First-principles data

Q: What does PET-OMAD-S (machine-learned potential) give for Cu4Sn in P4/nbm (remark: doubtful: the cell is unstable against strain in DFT)?
A: The elastic constant C11 is 93.89 GPa, the elastic constant C12 is 165.4 GPa, the elastic constant C13 is 81.58 GPa, the elastic constant C33 is 180.9 GPa and the elastic constant C44 is 5.53 GPa.

Q: What does r2SCAN give for a substitutional sulfur impurity at the oxygen site in KLi3Ta4O12 in Im-3 (1 in 24)?
A: The calculated widest gap near the Fermi level is 2.116 eV and the calculated gap between filled and empty levels is 2.116 eV.

Q: What does r2SCAN give for a Mg3La3Pt2Pd(10-10) slab in P-62m (6.6 Å film)?
A: The mean distance to the nearest neighbour is 2.820 Å, the distance between the film's outermost nuclei is 5.348 Å and the shortest distance between two atoms is 2.685 Å.

Q: What does HSE06 give for S substituting for As (site 1 of 3) in AgSn2As3 in Cc (1 in 18)?
A: The calculated gap between filled and empty levels is 0.000 eV.

Q: What does PBEsol give for a Fe2PdNi(100) slab in I4/mmm (5.4 Å film)?
A: The net magnetic moment is 1.7 μB/atom.

Q: What does MEAM (force field) give for Mn2CoNi in C2/m?
A: The shear modulus (Hill average) is 58.55 GPa, the Young's modulus (Hill average) is 157.1 GPa, the highest zone-centre vibration of the computed cell is 264.8 cm⁻¹, the energy of mixing from MnCo and MnNi in the Pmma structure is 0.500 meV/atom, the Poisson's ratio (Hill average) is 0.342 and the longitudinal speed of sound in a polycrystal is 5.465 km/s.

Task: estimate the HSE06 result for SrLaCo in Cmcm.
Answer: density of states within about 0.2 eV of the Fermi level 0.718 states/eV per atom

Task: estimate the r2SCAN+SOC result for LaY4P5 in Immm.
Answer: calculated band gap 0.0 eV

Task: estimate the r2SCAN result for a WIrO4(010) slab in Cmmm (10.0 Å film).
Answer: work function 4.6 eV

Task: estimate the r2SCAN result for a LaRhIn2(001) slab in Cmcm (7.9 Å film).
Answer: surface energy 1.2 J/m2

Task: estimate the r2SCAN result for a neutral vacant cobalt site in YHfCo4 in F-43m (24-atom cell).
Answer: density of states within about 0.4 eV of the Fermi level 0.839 states/eV per atom, spin polarisation near the Fermi level -35.04 % and largest spin moment on one atom 1.492 μB

Q: What does SevenNet-0 (machine-learned potential) give for Co6BSi2 in P-62m (remark: doubtful: it relaxed to a cell whose proportions differ from the given one's by over 8%)?
A: The shear modulus (Hill average) is 83.15 GPa, the Young's modulus (Hill average) is 223.0 GPa, the elastic constant C11 is 340.4 GPa, the elastic constant C12 is 177.5 GPa, the elastic constant C13 is 202.8 GPa and the elastic constant C33 is 263.8 GPa.

Task: estimate the optPBE-vdW result for a neutral interstitial xenon atom in BaCa6Mg2 in P4/mmm (36-atom cell, from the pure elements) (remark: doubtful: it includes the strain energy of another functional's geometry).
Answer: formation energy 2.1 eV

Q: What does HISS give for a freestanding sheet of Si2Se?
A: The ionization energy is 5.5 eV.

Q: What does PBEsol+DMFT give for an YNi4Sn6(001) slab in I-42m (4.6 Å film)?
A: The largest lasting moment of a d shell in the paramagnet is 0.068 μB, the largest instantaneous moment of a d shell is 0.968 μB and the mass enhancement of the quasiparticles is 1.190.

Task: estimate the r2SCAN+SOC result for a substitutional lead impurity at the aluminum site (next to 7 Al, 3 Ir and 1 Ti) in TiIr2Al8 in Immm (4.17% Pb) (remark: doubtful: the average over energy may be far from the value at the Fermi level itself, and can even change the other way).
Answer: density of states within about 0.4 eV of the Fermi level 0.273 states/eV per atom

Q: What does PBEsol give for an Ir8Pt(100) slab in I4/mmm (16.3 Å film)?
A: The work function is 5.1 eV.

Task: estimate the LDA result for a neutral vacant aluminum site in YSc2AlN4 in R-3m (32-atom cell, from the pure elements) (remark: doubtful: it includes the strain energy of another functional's geometry).
Answer: formation energy 8.1 eV

Q: What does SOGGA give for a Ba5ZnIn2(010) slab in Pbam (14.1 Å film)?
A: The work function is 2.1 eV.

Q: What does r2SCAN give for a substitutional zinc impurity at the gallium site (site 3 of 4) in Ga4AlPSb4 in R3m (1 in 12)?
A: The substitution energy is 0.5 eV.

Q: What does r2SCAN-L give for a substitutional germanium impurity at the silicon site in TiNb2Si2 in P4/mbm (1 in 12)?
A: The density of states within about 0.4 eV of the Fermi level is 0.372 states/eV per atom.

Task: estimate the vdW-DF3-opt1 result for Cs2AgPbCl6 in Fm-3m.
Answer: formation energy -1.5 eV/atom

Task: estimate the HSE06 result for an ordered Ba0.25Ca0.75Se(110) slab in P4/mmm (12.2 Å film).
Answer: surface energy 0.3 J/m2

Q: What does PBEsol give for neutral antisite gold on the palladium sublattice in Pd6AuSn12 in R-3 (38-atom cell, from the pure elements)?
A: The formation energy is 0.6 eV.